We ran HISS on O on C's site near the interface of nitrided SiO2 on the polar faces of 4H-SiC (3.3 Å into the 4H-SiC from interface 1, the Si face, (0001), of 4H-SiC against nitrided SiO2) (remark: one site in one model; the same calculation in HSE06 missed its lab check) and found that its transition level above valence band of 4H-SiC (+2/+1) is 2.18 eV and its transition level above valence band of 4H-SiC (+1/0) is 2.72 eV.